Simulation summary

[r2SCAN+rVV10] Ba4BiPO (space group I4mm) (remark: has imaginary modes): largest imaginary phonon frequency = -8 cm-1, phonon cut-off frequency ν_max = 369 cm-1, highest long-wavelength LO phonon frequency ωLO = 317 cm-1
[r2SCAN+rVV10] WMoSe4 (space group Cmm2) (remark: has imaginary modes): largest imaginary phonon frequency = -16 cm-1, phonon cut-off frequency ν_max = 344 cm-1, highest long-wavelength LO phonon frequency ωLO = 343 cm-1
[r2SCAN+rVV10] Cs2Rb3InBr6 (space group C2/m) (remark: has imaginary modes): largest imaginary phonon frequency = -26 cm-1, phonon cut-off frequency ν_max = 127 cm-1, highest long-wavelength LO phonon frequency ωLO = 127 cm-1
[r2SCAN+rVV10] Bi2OSe2 (space group Ibam) (remark: has imaginary modes): largest imaginary phonon frequency = -54 cm-1, phonon cut-off frequency ν_max = 450 cm-1, highest long-wavelength LO phonon frequency ωLO = 447 cm-1
[DFT-r2SCAN] alpha-K2AgF4 (remark: has imaginary modes): largest imaginary phonon frequency = -413 cm-1
[DFT-r2SCAN] PtSi64 (space group P-43m) (remark: has imaginary modes): largest imaginary phonon frequency = -46 cm-1, phonon cut-off frequency ν_max = 516 cm-1
[DFT-r2SCAN] Cu10Mn2Sb4S13 (space group I-42m) (remark: has imaginary modes): largest imaginary phonon frequency = -42 cm-1, phonon cut-off frequency ν_max = 379 cm-1
[DFT-r2SCAN] BaSr3Ti4O12 (space group I4mm) (remark: has imaginary modes): largest imaginary phonon frequency = -67 cm-1, phonon cut-off frequency ν_max = 822 cm-1
[r2SCAN+rVV10] 6R-TaS2 (space group R3m) (remark: has imaginary modes): largest imaginary phonon frequency = -73 cm-1, phonon cut-off frequency ν_max = 395 cm-1
[r2SCAN+U] Sr3CrTi2O9 (space group C2/m) (remark: has imaginary modes): largest imaginary phonon frequency = -34 cm-1, phonon cut-off frequency ν_max = 838 cm-1, highest long-wavelength LO phonon frequency ωLO = 832 cm-1
[DFT-r2SCAN] Ba3Ta2O8 (space group R-3m) (remark: has imaginary modes): largest imaginary phonon frequency = -47 cm-1, phonon cut-off frequency ν_max = 886 cm-1, highest long-wavelength LO phonon frequency ωLO = 886 cm-1
[DFT-r2SCAN] CaLaGa3O7 (space group Cmm2) (remark: has imaginary modes): largest imaginary phonon frequency = -30 cm-1, phonon cut-off frequency ν_max = 807 cm-1, highest long-wavelength LO phonon frequency ωLO = 807 cm-1
[DFT-r2SCAN] Ba3CaGe2O8 (space group P-3m1) (remark: has imaginary modes): largest imaginary phonon frequency = -62 cm-1, phonon cut-off frequency ν_max = 876 cm-1, highest long-wavelength LO phonon frequency ωLO = 876 cm-1
[r2SCAN+U] Sr3Hf2VO9 (space group C2/m) (remark: has imaginary modes): largest imaginary phonon frequency = -128 cm-1, phonon cut-off frequency ν_max = 867 cm-1, highest long-wavelength LO phonon frequency ωLO = 862 cm-1
[r2SCAN+U] CaLa2CrO6 (space group P-1) (remark: has imaginary modes): largest imaginary phonon frequency = -71 cm-1, phonon cut-off frequency ν_max = 700 cm-1
[r2SCAN+U] GaVO3 (space group Pnma) (remark: has imaginary modes): largest imaginary phonon frequency = -33 cm-1, phonon cut-off frequency ν_max = 735 cm-1, highest long-wavelength LO phonon frequency ωLO = 735 cm-1